Simulation summary

compound  symmetry  system  theory  remark  initial-state chemical shift of the nitrogen 1s binding energy for one atom 1.1 Å from the centre of the defect, referenced to the perfect lattice [eV]  average change in nitrogen 1s binding energy from its perfect-crystal value for 2 atoms 2.0 Å from the defect center (initial-state approximation) [eV]  average change in nitrogen 1s binding energy from its perfect-crystal value for 2 atoms 2.5 Å from the defect center (initial-state approximation) [eV]  average change in nitrogen 1s binding energy from its perfect-crystal value for 2 atoms 3.2 Å from the defect center (initial-state approximation) [eV]
h-boron nitride  No. 194  complex formed by O at the N position and N on the B site (O_N–N_B), at the experimental lattice parameters, charge state +1  r2SCAN  such values missed their lab check  5.25  3.78  1.30  0.64